compound & case & method & remark & average net atomic charge (Bader) per Si atom bonded to it before the recoil is applied [e] \\
\hline
H-modified Si(100) (13.5 H atoms/nm² added to the clean p(2×2) buckled-dimer surface) & recoil ejection of H from the surface, T = 0 K, cell area A = 1.18 nm², outward recoil ⊥ surface, outermost H bound to 1 surface Si & r2SCAN meta-GGA & Bader's method divides the host's own bonds unreliably & 1.96 \\